First-principles data

HSE06 hybrid DFT run on BaLa2Te4(001) in No. 63, terminated by half a layer of BaTe over Te, from the bulk band edges finished: ionization potential (IP) = 5.5 eV
r2SCAN+rVV10 run on ordered Sb2Se1.5S1.5(10-1) in No. 11, terminated by Se over Se finished: perpendicular relaxation of the outermost selenium atoms away from the slab's central plane = -0.15 angstrom